Task: estimate the r2SCAN meta-GGA result for Zr₂S₃ [R3̄].
Answer: field gradient Vzz (S) -1.57 ×10²¹ V/m², field gradient's asymmetry (S) 0.41, quadrupole coupling size (S) 2.63 MHz and highest NQR line (S) 1.35 MHz

Task: estimate the r2SCAN+U+rVV10 result for Fe2(NH3)10OCl4·8NH3 [P-1].
Answer: field gradient Vzz (Fe) -7.87 ×10²¹ V/m², field gradient's asymmetry (Fe) 0.27, field gradient Vzz (O) 3.36 ×10²¹ V/m², field gradient's asymmetry (O) 0.26, quadrupole coupling size (O) 2.08 MHz and highest NQR line (O) 0.617 MHz